DFT results

HSE run on In3Al2PSb4 (Cm), (010) surface, 6.6 Å film finished: ionization potential (IP) = 5.19 eV
HSE run on Na3LaCl6 (R-3, no. 148), (11-20) surface plane, 10.5 Å thick finished: ionization potential (IP) = 7.87 eV
DFT-LDA run on BeHgZnTe3 (Imm2, no. 44), (010) surface plane, 8.5 Å thick finished: ionization potential (IP) = 5.11 eV
BLYP run on SrS, (001) film, about 15 Å thick, with Zn for the outermost Sr finished: ionization potential (IP) = 6.28 eV
r²SCAN run on ordered GaP0.5Sb0.5 (P3m1, no. 156), (11-20) surface plane, 4.1 Å thick finished: ionization potential (IP) = 5.59 eV
HISS run on strontium fluorotitanate, thin (110)-oriented layer, around 9 Å in thickness, indices relative to the ordered structure's axes finished: ionization potential (IP) = 10.46 eV
WC run on WMo2S6, substitutional Cr on the W site (Cr_W) in a sheet, 1 out of 4 finished: ionization potential (IP) = 5.88 eV
r2SCAN+D3(BJ) run on Hg2ZnTe3 (I-4m2, no. 119), (100) surface plane, 6.7 Å thick finished: ionization potential (IP) = 5.08 eV